| Formula | Space group | Functional | Bulk modulus [GPa] |
|---|---|---|---|
| B2 In1 Ni1 O6 | P-1, No. 2 | r2SCAN+U | 163 |
| Nb5Mo4Au | P4/mmm | r2SCAN meta-GGA | 212 |
| Sr2Co(BO3)2 | C2/m | r2SCAN+U | 111 |
| As3 Ca2 Ni4 Sb1 | P-4m2, No. 115 | r2SCAN meta-GGA | 104 |